formula, symmetry, theory, remark, enthalpy of mixing ΔH_mix from the Cm end members ScAs3Se4Te2 and ScBi3Se4Te2 [meV per atom]
ScBi2AsSe4Te2, #8, r2SCAN+rVV10, doubtful: it includes the strain energy of another functional's geometry, 30.52